Relaxed structures from a DFT study of Zn2SnO4 (P4122) with Zr on 6.25% of the Zn sites (1.5×10²¹ cm⁻³); periodic array of neutral dopants, site beside 6 O, at the undoped r2SCAN lattice

They can include metastable forms, forms that only their symmetry keeps from distorting, and reference structures, such as a clean host or a free molecule. Many lattices were held, and may come from another functional.

A doped cell (32 O, 8 Sn, 15 Zn and 1 Zr atoms), relaxed in r2SCAN on the undoped crystal's lattice:
56
Lattice="6.133 6.133 0 -6.133 6.133 0 0 6.133 8.6148" pbc="T T T"
Zr 0 1.296 0.004
O 4.548 6.169 0.022
Zn 0 7.486 0.003
Sn 2.97 7.557 0.018
O -1.535 2.873 0.084
O -1.536 6.139 0.071
O -1.552 9.077 0.069
Zn 1.544 4.563 1.1
Zn 1.548 10.643 1.143
O -0.048 1.561 2.079
O -2.914 7.711 2.061
O -0.037 7.708 2.078
O 3.225 7.688 2.083
Sn -1.469 3.099 2.199
O -2.938 4.579 2.234
O -0.06 4.557 2.225
Zn -1.35 6.148 2.17
Sn -1.413 9.209 2.151
O -2.933 10.689 2.228
O -0.09 10.764 2.207
Zn -1.489 12.265 2.261
Zn 1.551 7.693 3.235
Zn -4.524 7.698 3.255
O -1.549 6.096 4.247
O -1.564 9.334 4.228
Zn -0.001 4.756 4.312
O 1.572 6.068 4.333
O 4.555 9.354 4.257
Sn -3.069 10.801 4.31
Zn -0.002 10.892 4.305
Sn 3.065 10.876 4.309
O -1.577 12.201 4.285
O -4.574 9.334 4.389
O 1.576 9.353 4.361
O 1.546 12.229 4.37
Zn -1.611 7.698 5.363
Zn -1.555 13.826 5.384
Zn 1.482 6.133 6.355
Sn 1.464 9.232 6.419
O -3.204 10.69 6.391
O 0.056 10.69 6.391
O 2.933 10.713 6.385
O -6.047 10.764 6.412
Zn 1.347 12.28 6.449
O 0.043 7.693 6.54
O 2.904 7.688 6.534
O 0.033 13.839 6.54
Sn 1.408 15.342 6.467
O 2.911 13.844 6.557
Zn 4.58 10.644 7.475
Zn -1.548 10.697 7.517
O 1.531 9.005 8.534
O 1.534 12.273 8.549
O 1.549 15.21 8.549
O -4.55 12.302 8.598
Sn -2.972 13.688 8.599

A doped cell (32 O, 8 Sn, 15 Zn and 1 Zr atoms), relaxed in r2SCAN on the undoped crystal's lattice:
56
Lattice="6.133 6.133 0 -6.133 6.133 0 0 6.133 8.6148" pbc="T T T"
Zn 0.005 7.491 0.004
O -1.55 2.895 0.062
O -1.55 6.158 0.078
O 4.583 6.166 0.068
O -1.567 9.035 0.069
Zn 1.564 4.556 1.051
Zn 1.56 10.7 1.061
Sn -1.486 3.089 2.116
Zn -1.317 6.091 2.138
O -2.961 7.696 2.057
O -0.063 7.673 2.1
O 3.224 7.684 2.074
O 6.08 7.685 2.111
Sn -1.373 9.222 2.128
Zn -1.453 12.226 2.127
O -0.027 4.507 2.23
O -2.942 4.585 2.243
O -2.943 10.645 2.239
O -0.032 10.745 2.229
Zr -4.57 7.683 3.225
Zn 1.562 7.68 3.221
O -1.612 6.091 4.219
O -1.608 9.309 4.209
O 4.598 9.309 4.204
O -1.506 12.219 4.22
Zn -0.025 4.804 4.309
O 1.555 6.058 4.348
Zn -0.026 10.795 4.324
Sn 3.103 10.765 4.331
Sn -3.031 10.879 4.319
O 1.566 12.199 4.337
O -4.557 9.295 4.391
O 1.565 9.343 4.373
Zn -1.563 7.682 5.396
Zn -1.554 13.811 5.385
Zn 1.372 6.124 6.444
O -6.094 10.702 6.369
O -3.217 10.685 6.379
O 0.048 10.703 6.381
O 2.908 10.701 6.385
O 0.051 7.675 6.488
O 2.918 7.69 6.484
Sn 1.415 9.187 6.461
Zn 1.367 12.236 6.525
O 0.069 13.812 6.501
O 2.9 13.826 6.523
Sn 1.414 15.347 6.529
Zn -1.557 10.691 7.529
Zn 4.571 10.695 7.531
Zn -0.019 7.486 8.534
O 1.573 9.019 8.538
Sn -3.039 13.667 8.534
O -4.574 12.322 8.56
O 1.556 12.303 8.572
Sn 3.069 13.667 8.601
O 1.571 15.17 8.578
